CH3NH* → CH3N* + H* on Ru(10-15) was studied in harmonic transition-state theory on optB88-vdW//rev-vdW-DF2 (remark: the same calculation in rev-vdW-DF2 missed its lab check on barriers), where its log10 of the forward rate coefficient in s⁻¹ at 200 °C equals 4.4, its log10 of the forward rate coefficient in s⁻¹ at 300 °C equals 6.0, its log10 of the forward rate coefficient in s⁻¹ at 400 °C equals 7.1 and its log10 kb (s⁻¹ per site, unit coverages) at 300 °C equals 3.3.
Within harmonic transition-state theory on optB88-vdW//rev-vdW-DF2, transfer of PF2 from adsorbed Mo(PF2) to the Mo(110) surface, leaving a Mo adatom (remark: the same calculation in rev-vdW-DF2 missed its lab check on barriers; the saddle has no imaginary mode on a rigid slab) is found to have a log10 of the forward rate coefficient in s⁻¹ at 200 °C of 10.9, a log10 of the forward rate coefficient in s⁻¹ at 300 °C of 11.1, a log10 of the forward rate coefficient in s⁻¹ at 400 °C of 11.3 and a log10 kb (s⁻¹ per site, unit coverages) at 300 °C of 10.3.